First-principles data

When CaAu8Sb3 in P1 is calculated with r²SCAN, the calculated VBM–CBM gap is 0.00 eV. When Sr3Pt2Au in Cmmm is calculated with r²SCAN, the calculated VBM–CBM gap is 0.00 eV. We ran r²SCAN on AlNi8Y3 in R3m and found that its calculated VBM–CBM gap is 0.00 eV. We ran r²SCAN on FeRbH4 in C2/m and found that its calculated VBM–CBM gap is 0.41 eV. We ran HSE on HfNp3Rb2O12 in R-3m and found that its calculated VBM–CBM gap is 3.46 eV. We ran HSE on MnHgI2 in R-3m and found that its calculated VBM–CBM gap is 2.81 eV. We ran HSE on TcSnBr6 in C2/m and found that its calculated VBM–CBM gap is 1.32 eV. We ran r²SCAN+rVV10 on Au2ZnCl8 in C2/c and found that its calculated VBM–CBM gap is 1.69 eV. When Pr3Sb5O12 in I-43m is calculated with HSE (remark: 4f levels left out), the calculated VBM–CBM gap is 4.28 eV. When Mo2CrFrO8 in P-3m1 is calculated with HSE, the calculated VBM–CBM gap is 4.19 eV. We ran HSE on ReCaF6 in R-3 and found that its calculated VBM–CBM gap is 4.25 eV. When ZnBaF6 in R-3m is calculated with HSE, the calculated VBM–CBM gap is 1.85 eV. We ran HSE on AuFeF6 in R-3 and found that its calculated VBM–CBM gap is 2.69 eV. When SnAlAgS4 in Imma is calculated with GW (G0W0 from r²SCAN), the calculated VBM–CBM gap is 1.50 eV. When VLiNa2Cl6 in R3 is calculated with HSE, the calculated VBM–CBM gap is 2.97 eV. We ran HSE on LiTlFeCl5 in C2/c and found that its calculated VBM–CBM gap is 2.69 eV. We ran HSE on PtY2BaO5 in P4/mbm and found that its calculated VBM–CBM gap is 4.06 eV. We ran r²SCAN+rVV10 on RbAg2NbBr8 in P-1 and found that its calculated VBM–CBM gap is 0.25 eV. When MnMgP2O7 in C2 is calculated with GW (G0W0 from r²SCAN), the calculated VBM–CBM gap is 7.32 eV. When TlNa2SbSe4 in I-4m2 is calculated with HSE, the calculated VBM–CBM gap is 0.00 eV. We ran HSE on Ag2TeO4 in C2/m and found that its calculated VBM–CBM gap is 0.69 eV. We ran r²SCAN on Pt8Pd2V in C2/m and found that its calculated VBM–CBM gap is 0.00 eV. We ran HSE on RhNi4Co3 in C2/m and found that its calculated VBM–CBM gap is 0.00 eV. When La4Ge2AsCl in I4/mmm is calculated with r²SCAN+rVV10, the calculated VBM–CBM gap is 0.00 eV. When VSnMgCl6 in P-31c is calculated with HSE, the calculated VBM–CBM gap is 3.36 eV. When Cs2BaNp2S7 in I4/mmm is calculated with HSE, the calculated VBM–CBM gap is 1.27 eV. When Am2FrCl8 in C2/m is calculated with HSE, the calculated VBM–CBM gap is 0.00 eV. When NbCa2O3N in Cmc21 is calculated with r²SCAN, the calculated VBM–CBM gap is 3.54 eV. We ran HSE on Bi2K5F12 in C2/m and found that its calculated VBM–CBM gap is 0.14 eV. We ran r²SCAN on InAg16Sr2 in R3m and found that its calculated VBM–CBM gap is 0.00 eV. We ran HSE on BaCdOS in P63mc and found that its calculated VBM–CBM gap is 3.03 eV. We ran HSE on PuSbI6 in C2 and found that its calculated VBM–CBM gap is 2.62 eV.